{"compound": "Sr5PtSe4", "space_group": "R-3m", "system": "neutral vacancy on the selenium sublattice, Se-rich", "method": "r2SCAN+rVV10", "formation energy E_f [eV]": 4.63}